First-principles data

benzaldehyde adsorbed on β-Si3N4(0001) with 6.0 NH2 and 6.0 NH per nm², non-dissociative adsorption, θ = 0.67 nm⁻²
functional: r2SCAN+rVV10
shortest adsorbate-surface O(ads)···H(surf) contact (non-bonded): 2.37 Å